4H-barium manganite (P6$_{3}$/mmc) by HSE06 => magnetic moment per atom 0.0 μ_B/atom
Ag$_{4}$TeSe$_{2}$ (P1) by r2SCAN => magnetic moment per atom 0.0 μ_B/atom
CoPb$_{2}$ (I4/mcm) by r2SCAN => magnetic moment per atom 0.0 μ_B/atom
orthorhombic lutetium manganite by r²SCAN+U => magnetic moment per atom 0.8 μ_B/atom
Ba$_{3}$ZrNb$_{2}$O$_{9}$ (P-3m1) by r2SCAN (remark: the magnetic order is undecided) => magnetic moment per atom 0.0 μ_B/atom
Sr$_{3}$AlSb$_{3}$ (Cmce) by r2SCAN => magnetic moment per atom 0.0 μ_B/atom
CaLuMn$_{4}$Si$_{4}$ (P4/mmm) by r2SCAN => magnetic moment per atom 0.0 μ_B/atom
PbMgO$_{3}$ (R3c) by r2SCAN => magnetic moment per atom 0.0 μ_B/atom
ThRu$_{2}$Ge$_{2}$ (I4/mmm) by r2SCAN => magnetic moment per atom 0.0 μ_B/atom
Er2O2Se (P-3m1) by HSE06 (remark: 4f moments left out) => magnetic moment per atom 0.0 μ_B/atom
YHf$_{3}$N$_{4}$ (P6$_{3}$/mmc) by r2SCAN => magnetic moment per atom 0.0 μ_B/atom
LaRe$_{2}$Si$_{2}$ (Imma) by r2SCAN => magnetic moment per atom 0.0 μ_B/atom